Formula, Symmetry, Case, Functional, Remark, Density of states within about 0.2 eV of the Fermi energy [states/eV per atom]
AgCu2Al4, I4mm, "(100) surface, 5.5 Å film", r2SCAN meta-GGA, "doubtful: the cells may differ in a second way, such as a distortion that only some of them made, so their differences needn't come from the stated change", 0.387
MgSc3In2, -, "film, in (110) orientation,, about 8 Å thick, with Tl for the outermost In", DFT (PBEsol), -, 1.354